Computed values

According to DFT-r2SCAN, a Ga atom (bonded to 4 O; 2.64 Å from the defect) at an O vacancy (charge +2; the missing O was bonded to 3 Ga and 1 Zn; nearest metals Zn at 2.3 Å, Ga at 2.4 Å, Ga at 2.5 Å, Ga at 2.6 Å and Ga at 3.2 Å) in amorphous Ga-Zn-O with Ga:Zn = 5:1 (remark: such values missed their lab check; a learned potential made the glass; includes a lasting rearrangement of the glass) has a ⁷¹Ga QCC (C_Q) of 26.2 MHz and an EFG tensor asymmetry of 0.17.
According to HSE06 on r2SCAN geometries, a Ga atom (bonded to 4 O; 3.06 Å from the defect) at an O vacancy (charge 0; the missing O was bonded to 2 Ga and 1 Zn; nearest metals Ga at 1.4 Å, Ga at 1.7 Å, Zn at 2.3 Å, Ga at 3.1 Å and Ga at 3.1 Å) in amorphous Ga-Zn-O with Ga:Zn = 2:1 (remark: such values missed their lab check; a learned potential made the glass) has a ⁷¹Ga QCC (C_Q) of 8.5 MHz.
At the HSE06 on r2SCAN geometries level, a Ga atom (bonded to 5 O; to 4 O without the defect; 3.73 Å from the defect) at an O vacancy with one H 2.9 Å away (charge -1; as H on metal; the missing O was bonded to 2 In and 2 Ga; the metals nearest to the vacant site are Zn at 0.9 Å, In at 2.2 Å, In at 2.4 Å, Ga at 2.6 Å and Zn at 3.4 Å) in amorphous In-Ga-Zn-O (In:Ga:Zn = 2:3:1) (remark: such values missed their lab check; a learned potential made the glass; metals trap two of the electrons, and in HSE06 such forms are almost never as stable as charge +1) shows a ⁷¹Ga QCC (C_Q) of 17.8 MHz.
At the HSE06 on r2SCAN geometries level, a Ga atom (bonded to 4 O; 3.58 Å from the defect) at an O vacancy holding one H (charge +1; as H on metal; the missing O was bonded to 2 In and 1 Zn; nearest metals In at 2.0 Å, Zn at 2.1 Å, In at 2.1 Å, Zn at 2.9 Å and Ga at 3.6 Å) in amorphous In-Ga-Zn oxide (In:Ga:Zn = 2:1:2) (remark: such values missed their lab check; a learned potential made the glass) shows a ⁷¹Ga QCC (C_Q) of 22.1 MHz.
According to LAK on r2SCAN geometries, a Ga atom (bonded to 5 O; 3.63 Å from the defect) at an O vacancy holding one H (charge -1; as H on metal; the missing O was bonded to 3 Ga; nearest metals Ga at 2.0 Å, Ga at 2.0 Å, Ga at 2.6 Å, In at 3.2 Å and Ga at 3.3 Å) in amorphous In-Ga oxide (In:Ga = 1:2) (remark: such values missed their lab check; a learned potential made the glass; metals trap two of the electrons, and in HSE06 such forms are almost never as stable as charge +1) has a ⁷¹Ga QCC (C_Q) of -19.5 MHz.
At the HSE06 on r2SCAN geometries level, a Ga atom (bonded to 4 O at 1.81 to 1.91 Å) in amorphous In-Ga-Zn oxide (In:Ga:Zn = 1:4:1) (defect-free, quenched sample 4) (remark: such values missed their lab check; a learned potential made the glass) shows a ⁷¹Ga QCC (C_Q) of -25.6 MHz.
According to LAK on r2SCAN geometries, a Ga atom (bonded to 5 O; 3.72 Å from the defect) at an O vacancy holding two H (charge 0; as two H on metals; the missing O was bonded to 3 Ga; nearest metals Ga at 1.9 Å, Ga at 1.9 Å, Ga at 2.1 Å, Ga at 3.1 Å and Ga at 3.6 Å) in amorphous In-Ga-O with In:Ga = 1:5 (remark: such values missed their lab check; a learned potential made the glass; the sign means little, as η is near 1) has a ⁷¹Ga QCC (C_Q) of 9.3 MHz.
According to LAK on r2SCAN geometries, a Ga atom (bonded to 4 O; 2.41 Å from the defect) at interstitial H (charge -1; as a hydroxyl; nearest metals Ga at 2.4 Å, Zn at 2.4 Å, In at 2.7 Å, Ga at 3.0 Å and Ga at 3.0 Å) in amorphous In-Ga-Zn-O (In:Ga:Zn = 1:3:2) (remark: such values missed their lab check; a learned potential made the glass; metals trap two of the electrons, and in HSE06 such forms are almost never as stable as charge +1) has a ⁷¹Ga QCC (C_Q) of 14.1 MHz.
According to DFT-r2SCAN, a Ga atom (bonded to 4 O; to 5 O without the defect; 3.76 Å from the defect) at an O vacancy (charge +2; the missing O was bonded to 3 In; nearest metals In at 2.3 Å, In at 2.5 Å, In at 2.8 Å, In at 3.0 Å and In at 3.1 Å) in amorphous In-Ga-Zn-O (In:Ga:Zn = 4:1:1) (remark: such values missed their lab check; a learned potential made the glass) has a ⁷¹Ga QCC (C_Q) of 15.1 MHz and an EFG tensor asymmetry of 0.70.
At the LAK on r2SCAN geometries level, a Ga atom (bonded to 4 O; 3.83 Å from the defect) at interstitial H (charge +1; as a hydroxyl; nearest metals Zn at 2.3 Å, Ga at 2.5 Å, Ga at 2.6 Å, In at 2.6 Å and In at 2.9 Å) in amorphous In-Ga-Zn-O (In:Ga:Zn = 2:1:3) (remark: such values missed their lab check; a learned potential made the glass) shows a ⁷¹Ga QCC (C_Q) of -22.2 MHz.
At the LAK on r2SCAN geometries level, a Ga atom (bonded to 4 O; 3.86 Å from the defect) at interstitial H (charge -1; as a hydroxyl; nearest metals Ga at 2.5 Å, Ga at 2.5 Å, Ga at 2.7 Å, Ga at 2.9 Å and Ga at 3.1 Å) in Ga<sub>2</sub>O<sub>3</sub> in the amorphous phase (remark: such values missed their lab check; a learned potential made the glass; metals trap two of the electrons; the sign means little, as η is near 1) shows a ⁷¹Ga QCC (C_Q) of 15.7 MHz.
At the LAK on r2SCAN geometries level, a Ga atom (bonded to 4 O; 3.71 Å from the defect) at an O vacancy holding one H (charge -1; as H on metal; the missing O was bonded to 2 Ga and 1 Zn; nearest metals Ga at 1.2 Å, Ga at 1.8 Å, Zn at 2.1 Å, Ga at 3.4 Å and Ga at 3.7 Å) in amorphous Ga-Zn-O with Ga:Zn = 1:1 (remark: such values missed their lab check; a learned potential made the glass; metals trap two of the electrons) shows a ⁷¹Ga QCC (C_Q) of 15.4 MHz.
At the DFT-r2SCAN level, a Ga atom (bonded to 4 O; 3.29 Å from the defect) at an O vacancy holding two H (charge +2; as one H on metal and a hydroxyl; the missing O was bonded to 1 Ga and 3 Zn; nearest metals Ga at 1.6 Å, Zn at 2.1 Å, Zn at 2.1 Å, Zn at 2.6 Å and In at 3.4 Å) in amorphous In-Ga-Zn-O (In:Ga:Zn = 1:3:6) (remark: such values missed their lab check; a learned potential made the glass; the sign means little, as η is near 1) shows a ⁷¹Ga QCC (C_Q) of -12.8 MHz and an EFG tensor asymmetry of 0.94.
According to DFT-r2SCAN, a Ga atom (bonded to 4 O; 3.22 Å from the defect) at interstitial H (charge +1; as a hydroxyl; nearest metals Zn at 2.3 Å, Zn at 2.4 Å, Ga at 2.6 Å, Zn at 2.7 Å and Zn at 3.1 Å) in amorphous Ga-Zn-O with Ga:Zn = 1:2 (remark: such values missed their lab check; a learned potential made the glass; includes a lasting rearrangement of the glass; the sign means little, as η is near 1) has a ⁷¹Ga QCC (C_Q) of -25.4 MHz and an EFG tensor asymmetry of 0.95.
At the LAK on r2SCAN geometries level, a Ga atom (bonded to 5 O; 2.06 Å from the defect) at an O vacancy (charge +2; the missing O was bonded to 1 In and 2 Ga; nearest metals Ga at 2.1 Å, In at 2.3 Å, Ga at 2.4 Å, Ga at 3.0 Å and In at 3.5 Å) in amorphous In-Ga oxide (In:Ga = 1:1) (remark: such values missed their lab check; a learned potential made the glass) shows a ⁷¹Ga QCC (C_Q) of 12.2 MHz.
At the HSE06 on r2SCAN geometries level, a Ga atom (bonded to 4 O; to 5 O without the defect; 3.91 Å from the defect) at an O vacancy (charge 0; the missing O was bonded to 2 In and 2 Zn; nearest metals In at 1.6 Å, In at 1.8 Å, Zn at 2.3 Å, Zn at 2.5 Å and Zn at 3.2 Å) in amorphous In-Ga-Zn-O (In:Ga:Zn = 3:1:1) (remark: such values missed their lab check; a learned potential made the glass; includes a lasting rearrangement of the glass) shows a ⁷¹Ga QCC (C_Q) of -28.1 MHz.
At the LAK on r2SCAN geometries level, a Ga atom (bonded to 6 O; 3.89 Å from the defect) at interstitial H (charge -1; as H on metal; nearest metals In at 1.9 Å, In at 2.0 Å, In at 2.3 Å, Ga at 3.2 Å and In at 3.3 Å) in amorphous In-Ga-O with In:Ga = 2:1 (remark: such values missed their lab check; a learned potential made the glass; usually not the lowest form at this charge) shows a ⁷¹Ga QCC (C_Q) of -22.2 MHz.
At the DFT-r2SCAN level, a Ga atom (bonded to 4 O; 3.16 Å from the defect) at interstitial H (charge +1; as a hydroxyl; nearest metals Zn at 2.4 Å, In at 2.6 Å, Zn at 2.8 Å, Ga at 3.2 Å and Ga at 3.4 Å) in amorphous In-Ga-Zn-O (In:Ga:Zn = 3:2:1) (remark: such values missed their lab check; a learned potential made the glass) shows a ⁷¹Ga QCC (C_Q) of 14.9 MHz and an EFG tensor asymmetry of 0.42.
At the DFT-r2SCAN level, a Ga atom (neighbours O at 1.81, 1.82 and 1.85 Å; H at 1.64 Å; nearest metal Zn at 2.90 Å; 1.64 Å from the defect) at an O vacancy holding two H (charge 0; as two H on metals; the missing O was bonded to 1 Ga and 3 Zn; nearest metals Ga at 1.6 Å, Zn at 2.1 Å, Zn at 2.2 Å, Zn at 3.0 Å and Zn at 3.5 Å) in amorphous Ga-Zn-O with Ga:Zn = 1:5 (remark: such values missed their lab check; a learned potential made the glass; includes a lasting rearrangement of the glass) shows a ⁷¹Ga QCC (C_Q) of -8.9 MHz and an EFG tensor asymmetry of 0.77.
According to DFT-r2SCAN, a Ga atom (neighbours O at 1.79, 1.85, 1.85 and 2.00 Å; nearest metal Ga at 2.84 Å; 3.05 Å from the defect) at an O vacancy (charge +2; the missing O was bonded to 1 In and 2 Ga; nearest metals Ga at 2.0 Å, In at 2.4 Å, Ga at 3.0 Å, Ga at 3.1 Å and Ga at 3.2 Å) in amorphous In-Ga-Zn-O (In:Ga:Zn = 1:2:1) (remark: such values missed their lab check; a learned potential made the glass) has a ⁷¹Ga QCC (C_Q) of 32.5 MHz and an EFG tensor asymmetry of 0.60.
At the DFT-r2SCAN level, a Ga atom (bonded to 4 O; 3.29 Å from the defect) at an O vacancy holding one H (charge +1; as H on metal; the missing O was bonded to 2 In and 2 Zn; nearest metals Zn at 2.0 Å, In at 2.1 Å, In at 2.1 Å, Ga at 3.7 Å and Ga at 3.7 Å) in amorphous In-Ga-Zn oxide (In:Ga:Zn = 5:1:6) (remark: such values missed their lab check; a learned potential made the glass; includes a lasting rearrangement of the glass) shows a ⁷¹Ga QCC (C_Q) of -12.3 MHz and an EFG tensor asymmetry of 0.40.
According to LAK on r2SCAN geometries, a Ga atom (bonded to 4 O; 2.92 Å from the defect) at interstitial H (charge -1; as H on metal; nearest metals Zn at 1.7 Å, In at 1.9 Å, Zn at 2.5 Å, Ga at 2.9 Å and In at 3.2 Å) in amorphous In-Ga-Zn oxide (In:Ga:Zn = 5:1:3) (remark: such values missed their lab check; a learned potential made the glass; usually not the lowest form at this charge) has a ⁷¹Ga QCC (C_Q) of 9.4 MHz.
According to HSE06 on r2SCAN geometries, a Ga atom (bonded to 4 O; 3.02 Å from the defect) at interstitial H (charge -1; as H on metal; nearest metals Zn at 1.6 Å, Ga at 1.8 Å, Zn at 2.9 Å, Ga at 3.0 Å and Ga at 3.3 Å) in amorphous In-Ga-Zn-O (In:Ga:Zn = 1:1:2) (remark: such values missed their lab check; a learned potential made the glass; usually not the lowest form at this charge; includes a lasting rearrangement of the glass) has a ⁷¹Ga QCC (C_Q) of -12.5 MHz.